Calculations on SrYGa4 (space group F-43m) with HSE06 yield a formation energy of -0.48 eV per atom.

Calculations on Ta3Nb2Mo (space group Cmmm) with LDA (remark: doubtful: it includes the strain energy of another functional's geometry) yield a formation energy of -0.04 eV per atom.

With r2SCAN+rVV10, we obtain for intermetallic YVIr$_{2}$Al (space group I$\bar{4}$m2) a formation energy of -0.79 eV per atom.

With r2SCAN+rVV10, we obtain for ZrMoTe4 (space group Pmmn) a formation energy of -0.54 eV per atom.

With PET-OMat-S (machine-learned potential), we obtain for Ge$_{3}$Si$_{2}$Sn (space group P3m1) a formation energy of 0.09 eV per atom.

Calculations on Cr3Si-type Mo$_{3}$Pt with r2SCAN-L yield a formation energy of -0.08 eV per atom.

Calculations on CaMgGe (space group P63mc) with r2SCAN yield a formation energy of -0.58 eV per atom.

With HSE06, we obtain for Ge2Si3 (space group R3m) a formation energy of 0.02 eV per atom.

Calculations on Fe$_{2}$H$_{2}$OS$_{2}$Sr$_{2}$ (space group I4/mmm) with TM (remark: doubtful: it includes the strain energy of another functional's geometry) yield a formation energy of -1.06 eV per atom.

Calculations on hexagonal ZrO (space group P-62m) with LDA yield a formation energy of -3.11 eV per atom.

Calculations on CaLaAgS$_{3}$ (calcium lanthanum silver sulfide) (space group P2$_{1}$/m) with PBEsol yield a formation energy of -1.67 eV per atom.

Calculations on INU (space group P4/nmm) with r2SCAN+D3(BJ) yield a formation energy of -1.75 eV per atom.